formula & space group & system & functional & remark & result \\
\hline
bare amorphous InGaZnO4 & - & O atom (in HO2; bonded to O, and to Zn of the surface; accepting an H bond from O) of reacted H2O2 (split into HO2 (on Zn) and H (on O)), coverage 0.86 per nm² & r²SCAN ΔSCF on r²SCAN+rVV10 geometries & its lab check passed, but had no case like this; one small patch, and a learned potential made the glass; other products may be lower & initial-state term of ΔE_B(O 1s) relative to the substrate line 1.29 eV \\
amorphous mixed oxide of indium, gallium and zinc in the atomic proportions 2:1:2 & - & O atom (bonded to 2 In and 2 Zn; 3.56 Å from the defect) at interstitial H (charge -1; as a hydroxyl; nearest metals Zn at 2.6 Å, In at 2.7 Å, In at 2.7 Å, Zn at 2.9 Å and In at 2.9 Å) & LAK on r²SCAN geometries & such values missed their lab check; a learned potential made the glass; it may ionize in a larger cell; metals trap two of the electrons, and in HSE06 such forms are almost never as stable as charge +1; the sign means little, as η is near 1 & NQCC C_Q for ¹⁷O 1.67 MHz \\
gaseous TeO3⁻ & - & doublet, anion of: tellurium trioxide & ωB97X-D3(BJ) & - & Te(center)–O(ligand) distance 1.817 angstrom; angle O-Te-O 111 deg \\
SiH4 on the 2×1 reconstructed Si(100) surface terminated by one H per dimer atom & - & coverage 0.85 × 10¹⁴ cm⁻², molecular state & r²SCAN+rVV10 & - & d_min(Si_ads···H_surf), nonbonded 2.96 angstrom; maximum change in Si–H bond length upon adsorption 0.004 angstrom \\
thermal ALD of Ru on Ru(0001) from Ru(acac)3, then O2, then H2 & - & doses: 10 Pa for 2 s then 100 Pa for 10 s then 100 Pa for 10 s, with 5 s purges, acac: acetylacetonate & a mean-field microkinetic model on RPBE//rev-vdW-DF2 (worse than guessing on published processes) & this model missed its lab check; the model has no sink for the precursor's carbon, so any that stays limits growth; no growth of Ru; that may be false, as this functional puts deposition too far uphill & net growth per cycle (GPC) of Ru at 200 °C 0.00 atoms/nm²; net growth per cycle (GPC) of Ru at 300 °C 0.00 atoms/nm² \\
monoclinic HfO2 & - & Mo at an interstitial site, charge -1, spin 1/2, about C1 symmetry, nucleus: Hf with 7 O at 2.03 to 2.26 Å, 3.59 Å from the atom with the most spin & PBEsol on HSE06 geometries & - & net unpaired spin inside the atomic Voronoi polyhedron 0.007 electrons \\
reaction Mo(C6H6)2* + O* → Mo(cyclo[CCHCHCHCHCH])(C6H6)* + OH* on Mo(110) precovered with 4.6 O per nm² & - & in-plane cell area 1.75 nm² & RPBE//rev-vdW-DF2 & the clean surface's cell may differ in width & transition-state energy relative to that on the clean surface, both referenced to the gas phase 0.58 eV \\
gaseous MoCp2(NH2)2⁺ & - & doublet, rearranged, cation of: diamidobis(cyclopentadienyl)molybdenum & ωB97X-D3(BJ) & - & Hirshfeld charge of the molybdenum atom 0.58 e; Hirshfeld N_α − N_β for the Mo atom 0.64 \\
a-SiO2 slab with 4.1 surface OH per nm² & - & reaction [C2H3O2]* + Ti(NMe2)4 → NMe2* + [C2H3O2]Ti(NMe2)3 (Ti(NMe2)4 = tetrakis(dimethylamido)titanium) at a full inhibitor layer of acetic acid (bound by AcOH + OH* → C2H3O2* + H2O; 3.4 per nm²), less one molecule per cell,, A = 1.45 nm², P = 10 Pa & transition-state theory on rev-vdW-DF2//r²SCAN+rVV10 & not checked against measurements; an unconfirmed saddle; one patch of a glass that a learned potential made; the slab has a lower form; with estimated vibrations & lg(k/s⁻¹) for the reaction starting from the adsorbed state, 250 °C 0.7 \\
sublimation Cu2(iPr-amd)2(s) → Cu2(iPr-amd)2(g) & - & molecular crystal, SG C2/c, 4 f.u./primitive cell & r²SCAN+rVV10//rev-vdW-DF2 & the same calculation in rev-vdW-DF2 missed its lab check on differences between like compounds & static sublimation energy without vibrational contributions 151.0 kJ/mol; subl. enthalpy (298 K) 147.3 kJ/mol \\
hydrogen-terminated Si0.5Ge0.5(100) (2×1 reconstruction, one hydrogen atom at each end of every dimer) & - & band of the antisymmetric Mo-O stretch of O bonded to Mo (one mode per cell) at the reacting site after the step Si-H* + MoO2Cl2 → Si-MoO2Cl* + HCl, in-plane cell area of 1.2 nm² & rev-vdW-DF2 & one random arrangement of the alloy; the product may have lower forms & harmonic vibrational frequency 941 cm^-1 \\
amorphous-phase Ga2O3 & - & Ga atom (neighbours O at 1.81, 1.85, 1.87 and 1.96 Å; nearest metal Ga at 2.80 Å; 4.53 Å from the defect) at an O vacancy (charge +1; the missing O was bonded to 3 Ga; nearest metals Ga at 1.7 Å, Ga at 2.3 Å, Ga at 3.1 Å, Ga at 3.3 Å and Ga at 3.6 Å) & LAK on r²SCAN geometries & a learned potential made the glass; this form is never the stable one in HSE06 & local s spin magnetization inside the PAW sphere 0.002 electrons; p spin population ρ_p inside the atom's PAW sphere 0.004 electrons; d-projected spin population within the atomic PAW sphere 0.002 electrons \\
alpha-Al2O3 & R-3c & interstitial H, charge 0, spin 1/2, about S6 symmetry, nucleus: H with 2 Al at 1.93 Å and 6 O at 2.03 Å, part of the defect and with the most spin & r²SCAN on HSE06 geometries & this charge is never the stable one & ¹H Fermi contact coupling 1444 MHz; electron–nuclear dipolar coupling A_dip of ¹H (A∥ = A_iso + 2A_dip) 8.51 MHz; net unpaired spin inside the atomic Voronoi polyhedron 0.655 electrons \\
amorphous Si2N2O at surface coverages of 1.7 nm⁻² for NH2, 3.4 nm⁻² for OH and 3.4 nm⁻² for NH & - & band of the bend of NH bonded to two Si (mixed with the antisymmetric Si-N stretch of NH bonded to two Si; 4 modes per cell), in-plane cell area of 1.2 nm² & r²SCAN+rVV10 & such values missed their lab check in r2SCAN+rVV10; one small patch, and a learned potential made the glass & lowest harmonic normal-mode frequency within the band 1118 cm^-1; ω_harm (highest mode of the band) 1173 cm^-1 \\
the gas-phase dissociative ionization e⁻ + TaF5(PMe3) → TaF5⁺ + PMe3 + 2 e⁻ & - & - & r²SCAN-D4//ωB97X-D3(BJ) & not checked against measurements & thermochemical threshold at 0 K 14.58 eV \\
Cu2 Sc1 Si2 & #139 & - & r²SCAN+SOC & not checked against measurements & Sharvin conductance per unit area through the (001) plane 0.387 ×10¹⁵ S/m²; Sharvin conductance per unit area through the (100) plane 0.415 ×10¹⁵ S/m²; Sharvin conductance per unit area through the (110) plane 0.400 ×10¹⁵ S/m²; Sharvin conductance per unit area through the (101) plane 0.415 ×10¹⁵ S/m²; Sharvin conductance per unit area through the (111) plane 0.399 ×10¹⁵ S/m²; orientation-averaged ballistic conductance per unit area 0.407 ×10¹⁵ S/m² \\
amorphous In-Ga-Zn oxide (In:Ga:Zn = 5:1:6) & - & O atom (bonded to 1 In and 2 Zn; 3.56 Å from the defect) at an O vacancy (charge 0; the missing O was bonded to 2 In and 1 Ga; nearest metals Ga at 1.5 Å, In at 1.8 Å, Zn at 3.2 Å, In at 3.3 Å and Zn at 3.4 Å) & HSE06 on r²SCAN geometries & such values missed their lab check; a learned potential made the glass; includes a lasting rearrangement of the glass & NQCC C_Q for ¹⁷O 4.23 MHz \\
ligand substitution reaction [In(H2O)6]³⁺ + C5H5N → [In(C5H5N)(H2O)5]³⁺ + H2O in water & - & ligand, in any protonation state: pyridine & PBE0-D3(BJ)/SMD//B3LYP-D4 with 12 explicit outer waters & the same calculation in ωB97M-V/SMD missed its lab check; the method's mean absolute error on like measurements is 2.2 log units & binding constant expressed as log10 K at 25 °C 6.7 \\
Al & #225 & H_i–H_i defect pair, 108-site supercell, H–H distance 1.99 Å, 2 shared host neighbors, each H coordinated by 4 Al & PBEsol on rescaled r²SCAN geometries & not checked against measurements; takes r2SCAN's k-mesh correction, which is too large for this functional & binding energy (positive for attraction) 0.066 eV \\
wurtzite ZnO with 8.33% Li and 8.33% Ga on the cation sublattice & - & zero external stress, random alloy modelled by one Zn40Li4Ga4O48 SQS & DFT-r2SCAN & not checked against measurements & ε_11^S (static, ⊥ c) 8.88; static relative permittivity ε_r along c at constant strain 9.95 \\
gas-phase reaction SnHCl3 → SnCl3 + H & - & - & ωB97M-V//PBE0-D3(BJ) & - & bond dissociation enthalpy (BDE) at 298 K 292.2 kJ/mol; Δ_rG (298 K, 1 bar) 257 kJ/mol; Δ_rG (500 K, 1 bar) 232 kJ/mol; Δ_rG (700 K, 1 bar) 208 kJ/mol \\
beta-Si3N4 & - & N-on-Si antisite defect, charge +2, spin 1/2, about Cs symmetry, nucleus: Si with 4 N at 1.73 to 1.75 Å, 3.35 Å from the atom with the most spin, mean of 2 alike & PBEsol on HSE06 geometries & the isotropic part lacks core polarization & ²⁹Si isotropic hf coupling (A_xx + A_yy + A_zz)/3 3.18 MHz; ²⁹Si anisotropic HFCC A_aniso (A∥ = A_iso + 2A_aniso) -0.55 MHz \\
isolated neutral Rh–In atom pair & - & lowest state found, impact parameter b = 0, vs. E_cm & scalar-relativistic ωB97M-V & not checked against measurements & distance of closest approach at 1000 eV 0.705 angstrom; distance of closest approach at 3000 eV 0.508 angstrom \\
Ga-Zn-O in the amorphous phase (Ga:Zn at. ratio 1:1) & - & Zn atom (neighbours O at 1.93, 1.97 and 1.99 Å; H at 1.80 Å; nearest metal Zn at 2.98 Å; 1.8 Å from the defect) at an O vacancy holding two H (charge +1; as two H on metals; the missing O was bonded to 2 Ga and 1 Zn; nearest metals Ga at 2.0 Å, Zn at 2.0 Å, Ga at 2.4 Å, Zn at 3.1 Å and Ga at 3.2 Å) & LAK on r²SCAN geometries & a learned potential made the glass; the structure isn't a minimum in HSE06; the isotropic part lacks core polarization; this form is never the stable one in HSE06 & isotropic value of the ⁶⁷Zn hyperfine A tensor 114 MHz; zinc-67 principal hyperfine parameter A of smallest magnitude 104 MHz; principal ⁶⁷Zn hyperfine coupling constant of intermediate magnitude 108 MHz; ⁶⁷Zn hyperfine principal value (largest in magnitude) 130 MHz \\
wz-Al0.67Sc0.33N with Hf and compensating vacancies on 12.5% and 4.17% of the cation lattice sites, respectively & - & zero external stress, random alloy modelled by one Al24Sc16Hf6N48 SQS & r²SCAN+rVV10 & this method missed its lab check & basal-plane high-frequency permittivity ε_∞,11, 3 ∥ c 5.36; ion-clamped dielectric constant parallel to c 5.74 \\
the fifth transition state in the aqueous cleavage of the Si-O bond of SiF3-OSiH3 (a cluster model of SiO2) by NH2O⁻ & - & 3 further explicit waters, etchant at 1 mol/L, associative path; at this point: Si-O breaks and H transfer & B3LYP-D4/C-PCM & - & Si–O(leaving group) distance 2.437 angstrom; abs(ν_imag) 142 cm^-1 \\
clean Si-Co-Si trilayer-terminated CoSi2(111) & - & C atom (in CO; bonded to O, and to Co of the surface) of reacted COS (split into CO (on Co) and S (on Co and Si)), at a coverage of 0.91/nm² & RPBE ΔSCF on r²SCAN+rVV10 geometries & its lab check passed, but had no case like this; other products may be lower & Fermi-referenced C 1s XPS binding energy calibrated to a single measured peak 285.86 eV \\
formation of neutral [Ni(C3H2O4)(H2O)4] and H⁺ from the [Ni(C3H3O4)(H2O)4]⁺ cation in water & - & ligand, in any protonation state: malonate & ωB97M-V/C-PCM//B3LYP-D4 with no outer waters and a literature proton hydration energy & the same calculation in ωB97M-V/SMD missed its lab check & pK_a at 25 °C -0.2 \\
antipolar orthorhombic (Pbca) HfO2 doped with 18.8 cat.% Al, charge-compensated by oxygen vacancies on 4.69% of the O sites & - & zero external stress, random alloy modelled by one Hf26Al6O61 SQS & DFT-PBEsol & not checked against measurements & smallest pseudocubic lattice constant 5.002 angstrom; intermediate axis length of the pseudocubic unit cell 5.003 angstrom; largest pseudocubic lattice parameter 5.137 angstrom \\
Ti(0001)/w-GaN(0001)/Ti(0001) junction in short circuit & - & 8 cation planes thick, hcp Ti strained to fit the film, single domain, planes counted from the interface that the polarization points away from & r²SCAN+rVV10 & not checked against measurements; an electrode reconstructed; an interface reacted & avg. cation Bader charge, cation plane no. 1 0.61 e; avg. cation Bader charge, cation plane no. 2 1.61 e; avg. cation Bader charge, cation plane no. 3 1.62 e; avg. cation Bader charge, cation plane no. 4 1.62 e; avg. cation Bader charge, cation plane no. 5 1.62 e; avg. cation Bader charge, cation plane no. 6 1.61 e \\
amorphous Si28B6P4O75 (BPSG, 3 B : 2 P : 14 Si) & - & reaction P-O + H2O → P-OH + H-O of one molecule with one P-O bond, post-reaction structure for one representative 1.56 Å bond, target P linked to 4 O, leaving-group O linked to 1 P and 1 Si at 147° to that bond & r²SCAN+rVV10 & the glass is a bond-switching model & d(P–O) between the attacked and leaving atoms 3.20 angstrom; distance between the attacked P and the O of the molecule 1.56 angstrom; O(molecule)–H(transferred) distance 3.84 angstrom; separation between the departing oxygen and the hydrogen being transferred 0.99 angstrom \\
polar orthorhombic (Pca21) ZrO2 & - & (001) film at +1% biaxial strain, uniform polarization reversal through the tetragonal structure & HSE06 on r²SCAN+rVV10 geometries & not checked against measurements & polarization switching barrier 41.8 meV per formula unit \\